Computed values

At the r²SCAN level, Ca4AsSbO (I4mm) (remark: without LO-TO splitting) shows a highest optical phonon frequency at Γ of 378 cm^-1.